Computed values

* HgSrO2 (R-3m, no. 166): DFT-HSE06 calculated Eg 4.02 eV
* NaReF6 (Fm-3m), (001) surface, 4.2 Å film: DFT-HSE06 (remark: doubtful) calculated Eg 1.94 eV
* ScOsGe (P-62m): DFT-r2SCAN calculated Eg 0.00 eV
* FeRh3Al2 (P4/mmm, no. 123), (101) face, 11.2 Å film: N12 calculated Eg 0.00 eV
* CaLaAuZn (F-43m): DFT-HSE06 calculated Eg 0.00 eV
* ScCo2 (P63/mmc, no. 194), (10-10) face, 12.4 Å film: DFT-HSE06 calculated Eg 0.00 eV; vs experimental value: bulk ScCo2 (MgCu2 type, Fd-3m): band gap 0 eV (a metal, no gap)
* BaSrBi (P4/nmm, no. 129): vdW-DF2 calculated Eg 0.00 eV
* Mg2ZnO3 (Cmmm, no. 65), (010) face, 12.7 Å film: DFT-PBEsol calculated Eg 1.55 eV
* MnCoPt2Ni2 (P2/m, no. 10), (001) face, 6.3 Å film: DFT-PBEsol calculated Eg 0.00 eV
* SrAgBi (P4/nmm), (001) surface, 7.5 Å film: HSE03 (remark: doubtful: the gap is so narrow that the bands may be crossed or inverted) calculated Eg 0.04 eV
* ScGaAl2O6 (P-3m1, no. 164): r2SCAN+rVV10 calculated Eg 4.10 eV
* Ga2Al3As3Sb2 (Imm2, no. 44), (100) face, 8.3 Å film: DFT-HSE06 calculated Eg 1.28 eV
* Sr3ZnIn (Cmcm, no. 63), (001) face, 8.5 Å film: DFT-r2SCAN calculated Eg 0.00 eV
* ordered InAs0.8Sb0.2 (Imm2, no. 44), (100) face, 6.6 Å film: DFT-PBEsol calculated Eg 0.32 eV
* MgZrNi2Bi2 (I-42d), (110) surface, 10.9 Å film: DFT-HSE06 calculated Eg 0.20 eV
* Mg5Bi (R32, no. 155): DFT-PBEsol calculated Eg 0.00 eV